First-principles data

Task: estimate the r2SCAN+rVV10 result for Ta(110)/B-terminated HfB$_2$(0001).
Answer: spacing 1.71 Å

Q: What does r2SCAN+rVV10 give for CuPd(110)/tetragonal zirconia-type HfO$_2$(101)?
A: The spacing is 1.70 Å.

Q: What does r2SCAN+rVV10 give for Pt(111)/SrO(110)?
A: The spacing is 2.35 Å.

Task: estimate the r2SCAN+rVV10 result for Al(001)/β-gallia-type Ga$_2$O$_3$(010).
Answer: spacing 1.35 Å

Task: estimate the r2SCAN+rVV10 result for Pd(001)/Y$_2$O$_3$(110).
Answer: spacing 2.19 Å

Task: estimate the r2SCAN+rVV10 result for Cd(0001)/Ta$_3$N$_5$(110).
Answer: spacing 2.29 Å

Task: estimate the r2SCAN+rVV10 result for Ir(001)/Si$_2$N$_2$O(010).
Answer: spacing 1.60 Å

Task: estimate the r2SCAN+rVV10 result for Bi(0001)/LiNbO$_3$(11−20).
Answer: spacing 2.45 Å

Task: estimate the r2SCAN+rVV10 result for Nb(110)/MoN(10−10).
Answer: spacing 1.58 Å

Q: What does r2SCAN+rVV10 give for CuAu(101)/Nb$_2$O$_5$(110)?
A: The spacing is 2.19 Å.

Q: What does r2SCAN+rVV10 give for Al(111)/Ta$_2$O$_5$(111)?
A: The spacing is 1.76 Å.

Task: estimate the r2SCAN+rVV10 result for Bi(0001)/MgF$_2$(101).
Answer: spacing 2.95 Å